According to r2SCAN+rVV10, Zn2Sn2Sb3As [C2] has a shear modulus μ of 29 GPa and a tensile modulus of 73 GPa. At the DFT (r2SCAN) level, Ti4AlCO2 [P63/mmc] shows an E_form of -1.76 eV atom⁻¹.